Task: estimate the r2SCAN+D3(BJ)+SOC result for CaMgVI6 (P312) (+2% biaxial strain in the (0001) plane).
Answer: largest spin moment on one atom 2.669 μB and largest orbital moment on one atom, in size 0.013 μB

Q: What does HSE12 give for Zn3Y (No. 221)?
A: The computed band gap is 0.00 eV.

Q: What does HSE06 give for BaYF5 (P4/mmm)?
A: The computed band gap is 8.79 eV.

Q: What does r2SCAN+D3(BJ)-ATM give for LaAuInGe2 (No. 119) (constrained to the LaAuAgGe2 lattice)?
A: The density of states within about 0.2 eV of the Fermi level is 0.434 states/eV per atom.